G0W0 with the Bethe-Salpeter equation (from r2SCAN) run on Cs2Se2 (No. 55) finished: calculated optical bandgap at the G0W0/BSE level = 2.17 eV, lowest direct exciton energy (G0W0+BSE) = 2.24 eV, calculated exciton binding energy E_b accounted for in the optical band gap = 1.03 eV
HSE06 run on orthorhombic GeS (Pnma) finished: calculated E_g = 0.4 eV [lab value: band gap 1.65 eV]